Simulation summary

SiMe3(NHSiMe3) adsorbed on bare α-quartz SiO2(0001), closed by siloxane bridges, adsorbed without dissociation, 0.70/nm² by HSE06-D3//r2SCAN+rVV10 (remark: not checked against measurements) → E_slab+ads − E_slab − E_ads,free -0.68 eV
zinc blende AlN with Sc on 16.7% of the cation sites, stress-free, one quasi-random Al40Sc8N48 cell by LDA (remark: not checked against measurements) → energy referenced to the wurtzite polymorph 45.8 meV per formula unit